Within HSE06, LiGe [I4<sub>1</sub>/a, #88] (r2SCAN structure) (remark: its Fermi surface is small, so slight doping could change this greatly) is found to have a ⟨v<sub>F</sub>⟩ of 3.99 ×10⁵ m/s.
SrPtIn<sub>2</sub> [Cmcm, #63] (r2SCAN structure, axes a < c < b) was studied in r2SCAN, where its ⟨v<sub>F</sub>⟩ equals 6.95 ×10⁵ m/s.
Ag<sub>2</sub>ScAl [Fm-3m, #225] (r2SCAN structure) was studied in r2SCAN, where its ⟨v<sub>F</sub>⟩ equals 6.78 ×10⁵ m/s.
Within r2SCAN, GaTa<sub>4</sub>Se<sub>8</sub> [F-43m, #216] (r2SCAN structure) is found to have a ⟨v<sub>F</sub>⟩ of 1.59 ×10⁵ m/s.